{"formula": "Mo(CH2CHCH2)Cp(CO)2 adsorbed on Mo(321)", "xc": "optB88-vdW//rev-vdW-DF2", "remark": "the same calculation in rev-vdW-DF2 missed its lab check on binding energies; some starts fell apart, so it may be short-lived", "harmonic free energy of adsorption at 10 Pa (200 °C) [eV]": -3.79, "harmonic free energy of adsorption at 10 Pa (300 °C) [eV]": -3.45, "harmonic free energy of adsorption at 10 Pa (400 °C) [eV]": -3.11}
{"formula": "AlCl2I adsorbed on the Al/Ir termination of IrAl(110)", "xc": "optB88-vdW//rev-vdW-DF2", "remark": "the same calculation in rev-vdW-DF2 missed its lab check on binding energies", "harmonic free energy of adsorption at 10 Pa (200 °C) [eV]": -1.32, "harmonic free energy of adsorption at 10 Pa (300 °C) [eV]": -1.05, "harmonic free energy of adsorption at 10 Pa (400 °C) [eV]": -0.79}
{"formula": "Al(CH3)I2 on Cu(111)", "xc": "r²SCAN+rVV10//rev-vdW-DF2", "remark": "the same calculation in rev-vdW-DF2 missed its lab check on binding energies", "harmonic free energy of adsorption at 10 Pa (200 °C) [eV]": -1.43, "harmonic free energy of adsorption at 10 Pa (300 °C) [eV]": -1.16, "harmonic free energy of adsorption at 10 Pa (400 °C) [eV]": -0.90}
{"formula": "Al(C2H5)2I adsorbed on the Al-terminated θ-CuAl2(001) surface", "xc": "RPBE//rev-vdW-DF2", "remark": "the same calculation in rev-vdW-DF2 missed its lab check on binding energies", "harmonic free energy of adsorption at 10 Pa (200 °C) [eV]": 0.81, "harmonic free energy of adsorption at 10 Pa (300 °C) [eV]": 1.08, "harmonic free energy of adsorption at 10 Pa (400 °C) [eV]": 1.35}